Computed values

Compound & Symmetry & System & Method & Result \\
\hline
KYTe2 & R-3m & - & r2SCAN, without spin-orbit coupling, averaged at 300 K & mean hole mass 0.55 mₑ \\
tetragonal Sr$_3$Ag$_8$TiNb$_3$O$_{13}$ & No. 85 & - & r2SCAN+rVV10 & volume 14.3 Å³/atom \\
tetragonal CaRhIr & No. 91 & - & DFT (r2SCAN) & energy of formation -0.49 eV/atom \\
tetragonal Hf$_3$ZrO$_8$ & No. 121 & - & DFT (r2SCAN) & net moment 0.00 μB/atom \\
hexagonal CaSe & No. 194 & (11-24) slab & DFT (r2SCAN) & ionization energy 4.79 eV \\
MoBO3 & R-3c & start: r²SCAN & spin-polarised G₀W₀@r2SCAN & margin from the conduction edge up to the lowest empty d level by G0W0 from r2SCAN 0.00 eV \\
tetragonal Ac$_2$SnO & No. 129 & - & r2SCAN+rVV10 & shear modulus 33 GPa; Young's modulus 84 GPa \\
orthorhombic ZnGaPS & No. 25 & - & hybrid DFT (HSE06) & complexity factor of the electrons in HSE06 1; electron mass in HSE06, in the lightest direction 0.19 mₑ; electron mass in HSE06, in the heaviest direction 0.32 mₑ; least vertical distance from the electrons' band to the next, near its edge, in HSE06 2.51 eV; assured complexity factor of the electrons in HSE06 1; assured density-of-states mass of the electrons in HSE06 0.25 mₑ \\